First-principles data

crystal  system  theory  remark  gallium-71 quadrupolar coupling C_Q [MHz]
amorphous form of InGaZnO4  Ga atom (bonded to 5 O; 3.01 Å from the defect) at an O vacancy holding one H (charge -1; as H on metal; the missing O was bonded to 1 In and 2 Ga; nearest metals Ga at 1.5 Å, Zn at 1.6 Å, Zn at 2.3 Å, Ga at 2.5 Å and Ga at 3.0 Å)  HSE06 on r2SCAN geometries  such values missed their lab check; a learned potential made the glass; metals trap two of the electrons, and in HSE06 such forms are almost never as stable as charge +1  14.4